With rev-vdW-DF2, we obtain for cleavage of hydrogen from surface-bound CH2CHC, with CHCHC and H both staying adsorbed, on C54-TiSi2(111) terminated by silicon (remark: this method missed its lab check) an activation barrier relative to the adsorbed reactant of 0.82 eV.

Calculations on the reaction CHNH2* → NH2* + CH* on W(110) with r²SCAN+rVV10//rev-vdW-DF2 (remark: the same calculation in rev-vdW-DF2 missed its lab check) yield an activation barrier relative to the adsorbed reactant of 0.49 eV.

Calculations on the dissociation of SiH3N(C(CH3)(NCH3))(CH3)* into Me-amd* and SiH3* on Si-terminated CoSi2(111) (Me-amd: N,N'-dimethylacetamidinate) with optB88-vdW//rev-vdW-DF2 (remark: the same calculation in rev-vdW-DF2 missed its lab check) yield an activation barrier relative to the adsorbed reactant of 0.89 eV and a transition-state energy relative to the gas-phase reactant of -0.28 eV.

With optB88-vdW//rev-vdW-DF2, we obtain for the decomposition of surface-bound CH2CH to surface-bound CH2C and hydrogen adatom on Co(0001) (remark: the same calculation in rev-vdW-DF2 missed its lab check) an activation barrier relative to the adsorbed reactant of 0.26 eV.

Calculations on the reaction CH4* → CH3* + H* on Mo(321) precovered with 5.4 C per nm² (1.11 nm² cell) with optB88-vdW//rev-vdW-DF2 (remark: the same calculation in rev-vdW-DF2 missed its lab check on clean surfaces' barriers; the surface itself rearranges; the layer rearranges into a lower form than its reference; the layer has a lower arrangement that the search missed; counts from the reactant's rearranged layer) yield an activation barrier relative to the adsorbed reactant of 0.45 eV and a reverse activation energy relative to the separately adsorbed products of 1.58 eV.

Calculations on scission of surface-bound CHCHC into surface-bound CHC and CH on Rh(111) with RPBE//rev-vdW-DF2 yield an activation barrier relative to the adsorbed reactant of 1.18 eV.

With optB88-vdW//rev-vdW-DF2, we obtain for CH3C(C)CHC(C)CH3(ads) → CH3C(C)CH(ads) + CH3CC(ads) on O-covered Ru(0001), initial O coverage 9.8 atoms nm⁻² (surface cell area 1.02 nm²) (remark: the same calculation in rev-vdW-DF2 missed its lab check on clean surfaces' barriers; the barrier may be too high, as the path starts above the reactants' lowest state) an activation barrier relative to the adsorbed reactant of 2.73 eV, a reverse activation energy relative to the separately adsorbed products of 1.41 eV and a ΔEa,app (covered − clean), with gas-phase reference states of 2.47 eV.

With r²SCAN+rVV10//rev-vdW-DF2, we obtain for the reaction AlCl2* → AlCl* + Cl* on Al-terminated RuAl(100) (remark: the same calculation in rev-vdW-DF2 missed its lab check) an activation barrier relative to the adsorbed reactant of 0.72 eV.